DFT results

α-aluminum oxide, (Cl$_{\mathrm{O}}$ + V$_{\mathrm{O}}$) complex, charge 0, spin 1/2, about C1 symmetry, nucleus: O with 3 Al at 1.78 to 1.86 Å, 2.56 Å from the atom with the most spin / HSE06 / isotropic ¹⁷O hyperfine coupling a -73.0 MHz / axial ¹⁷O hyperfine coupling b (A∥ = a + 2b) -7.56 MHz / quadrupole coupling eQVzz/h of ¹⁷O 3.35 MHz / field-gradient asymmetry η 0.34 / net spin on the atom (in its Voronoi cell) 0.056 electrons / net s spin on the atom (in its PAW sphere) 0.008 electrons
NbAs (space group I41md), free-standing 0.59 nm thick (001) film, 4 atomic layers, unlike faces with the top one Nb-terminated, with 8.3 O atoms/nm² adsorbed in an ordered layer on the top face, 300 K, current along the less conductive in-plane <100> axis / r2SCAN (remark: not checked against measurements; for the clean film: magnetic here, unlike the bulk, perhaps spuriously) / ratio to the clean film's ballistic conductance (along the same crystal direction) 1.19
heavily Sn-doped 4H-SiC (P6_3mc) with 6.25% substitution on the C sublattice (3.0×10²¹ cm⁻³), periodic neutral impurity centers of 3m symmetry, hexagonal site with a first shell of 4 Si, pristine r2SCAN lattice vectors, non-SOC calculation / LAK on r²SCAN geometries (remark: not checked against measurements; another form is close in energy, and other methods may prefer it; the doped cell is a semimetal) / theoretical mean energy of the second-lowest impurity band in the gap (above the valence band edge) 1.22 eV / theoretical bottom of the second-lowest impurity band in the gap (above the valence band edge) 0.81 eV / theoretical top of the second-lowest impurity band in the gap (above the valence band edge) 1.64 eV / filling of the second-lowest impurity band in the gap 100 % / share on Sn of the second-lowest impurity band in the gap 34 % / share on Sn's neighbors of the second-lowest impurity band in the gap 21 %
clean NiSi(010) surface (indexed in Pnma with b as the shortest axis), Se atom (bonded to 2 H, and to Ni of the surface) of intact adsorbed H2Se, at a coverage of 0.89/nm² / r²SCAN on r²SCAN+rVV10 geometries (remark: the thin slab distorts; the surface is metastable, as it has a lower form; at best metastable, as a reacted form is lower) / Bader charge of Se (ground state) 0.21 e / Bader charge of Se (with the core hole, counting its charge) 0.11 e / adsorbate's gain of Bader electrons with the core hole (which overstates the charge transfer) 0.70
a free-standing (112) film of 6 cation layers cut from anatase (I41/amd) TiO2, with 1 × (O replaced by 2 Cl) on each face per 29 Å² cell / one-shot HSE06 on r²SCAN+rVV10 orbitals and geometries (remark: not checked against measurements; the k-mesh can miss a band edge) / ionisation energy (mean of both faces) 8.62 eV
polar o-phase (Pca21) HfO$_2$ (101) film with 6 layers of metal ions and vacuum on both sides, P ∥ c, F⁻(ads) on the P+ face and substitutional F_O on the P− face, 1 of each per 36 Å² cell / r²SCAN+rVV10 (remark: not checked against measurements) / polar displacement in the film's middle as a share of the bulk's (along the bulk's direction) 103 % / polar displacement of the cations relative to the anions in the film's middle (in-plane magnitude) 0.193 Å / polar displacement of the cations relative to the anions in the film's middle (toward the positive face) 0.224 Å
CaCu$_4$In (space group F$\bar{4}$3m) / r2SCAN (remark: not checked against measurements) / product ρλ of resistivity and mean free path (constant mean free path) 11.8 ×10⁻¹⁶ Ω m²
Mo at the Σ5 (310)[001] symmetric tilt grain boundary in fcc Cu, substitutional solute on the Cu site, 2.47 atoms nm⁻² / r²SCAN + Landauer transport (remark: this method missed its lab check on pure metals' clean boundaries; what a magnetic solute adds depends strongly on the functional; the functionals differ on the solute's moment; may not be converged) / specific resistance added to the clean boundary's 0.454 fΩ m² / specific resistance 0.606 fΩ m² / mean electron reflection probability 41.0 % / Landauer conductance per area 0.6758 ×10¹⁵ S/m²